Simulation summary

* diamond cubic silicon, Te–B defect pair (Te$_{\mathrm{Si}}$–B$_{\mathrm{Si}}$), charge +1, atom: Te with 1 B at 2.40 Å and 3 Si at 2.63 Å, part of the defect: PBEsol ΔSCF on r²SCAN geometries (remark: such values missed their lab check, which had only other elements; one k-point can split like atoms by about 0.3 eV) Te 3d binding energy minus that of tellurium substituting for silicon in charge state +2 -0.28 eV
* V_O in amorphous In-Ga-Zn-O (In:Ga:Zn = 4:1:1 at. ratio), mean over sites, E$_{F}$ = E$_{c}$, versus ½O$_{2}$: DD-PBE0 (remark: a learned potential made the glass; not checked against measurements) E$_{f}$ (q = +2) 3.30 eV
* orthorhombic CaPdPb in Pnma, at the r2SCAN equilibrium geometry, lattice constants ordered b < a < c: hybrid DFT (HSE06) Sharvin conductance per unit area through the (111) plane 0.368 ×10¹⁵ S/m²
* AlEt3 adsorbed on bare α-quartz SiO2(0001), closed by siloxane bridges, coverage 0.70 per nm², intact: ωB97M-V//r²SCAN+rVV10 (remark: not checked against measurements; counts from the monomer, though the vapour can be largely dimers) E$_{ads}$ (negative for stable adsorption) -0.77 eV
* TiN(111):NH (one NH in each N site of the next layer to grow), reaction N-H* + MoO2Cl2 → N-MoO2Cl* + HCl, surface cell area 0.93 nm²: r²SCAN+rVV10 (remark: this method missed its lab check on barriers; crowded by its periodic images; the adsorbed molecule is an ion) surface reaction barrier starting from the adsorbed state 1.29 eV
* the aqueous cleavage of the V-O bond of VO(OH)2-OVO(OH)2 (a cluster model of V2O5) by HF, 3 further explicit waters, etchant at 1 mol/L, a path on which the metal first binds the new group: ωB97M-V/SMD//B3LYP-D4 (remark: this method missed its lab check; the change with temperature is unreliable; the metal has fewer neighbors than in many solids, so may react far more easily than its film; the metal may hold too few waters; ωB97M-V's barriers on metals are below measured ones; forms with a further bridge, which can be much lower, were left out) overall free-energy barrier ΔG‡ (80 °C, largest climb from the reactants or any earlier minimum) 68.0 kJ mol⁻¹, log10 of the reaction rate per bond in 1/s from the Eyring equation at 80 °C with 1 M etchant 2.8
* bare TiC(100), surface Ti atom (bonded to 5 C; 0.1 Å below the surface's top heavy atom; one of 13 alike): r²SCAN on r²SCAN+rVV10 geometries ground-state q$_{Bader}$(Ti) 1.74 e, Bader charge of Ti with the core hole (hole charge included) 1.42 e
* SrPtGe3 in I4mm, r2SCAN structure: PBEsol + Boltzmann transport with a constant mean free path (remark: the same calculation in r2SCAN missed its lab check) apparent charge-carrier density from the modulus of the mean Hall constant at 295 K 3.56 ×10²² cm⁻³, Hall mobility μ$_{H}$ at 295 K per nanometer of mean free path 1.00 cm2/V·s
* NiCl$_{2}$(10$\bar{1}$4) + 1 NiCl$_{2}$ unit, reaction Ni* + 2 Cl* + CO(g) → NiCl2(CO)(g) at the added Ni atom (originally bonded to 4 Cl), 1.44 nm² supercell: r²SCAN+rVV10 (remark: not checked against measurements; another spin state is close in energy) overall reaction energy per atom removed 0.59 eV
* HfSiO4 in I41/amd, N on O's site next to a vacancy of O, charge 0, spin 1/2, about Cs symmetry, nucleus: Hf with 1 N at 2.11 Å and 7 O at 2.12 to 2.33 Å, 3.54 Å from the atom with the most spin: PBEsol on HSE06 geometries (remark: this charge is never the stable one) Voronoi spin population of the atom 0.022 electrons
* amorphous In-Ga-Zn oxide (In:Ga:Zn = 1:3:6), In atom (with a share of the trapped electrons; neighbours O at 2.18, 2.25, 2.32 and 2.45 Å; nearest metal Zn at 2.91 Å; 2.85 Å from the defect) at an O vacancy holding one H (charge -1; as H on metal; the missing O was bonded to 1 In, 1 Ga and 2 Zn; nearest metals Ga at 1.9 Å, Zn at 2.0 Å, Zn at 2.3 Å, In at 2.9 Å and Zn at 3.5 Å): DFT (r2SCAN) (remark: such values missed their lab check, which had only other elements; a learned potential made the glass; it may ionize in a larger cell; metals trap two of the electrons, and in HSE06 such forms are almost never as stable as charge +1) quadrupole coupling constant C_Q of ¹¹⁵In -268 MHz, η$_{Q}$ 0.85
* hydroxyl-terminated wurtzite ZnO(0001) with bridging OH at a surface density of 5.6 nm⁻², Cl atom (in ClH2Si; bonded to Si) of the adsorbed product of the step O-H* + SiH2Cl2 → O-SiH2Cl* + HCl, coverage = 0.92/nm2: r²SCAN ΔSCF on r²SCAN+rVV10 geometries (remark: its lab check passed, but had no case like this; the slab has an unscreened polarization field; the slab's own field lowers the top's lines by roughly 0.2 eV against the substrate's; the product may have lower forms) Cl 2p3/2 core-level binding energy (CLBE, from the surface's pre-adsorption vacuum level, aligned to one measured peak) 203.57 eV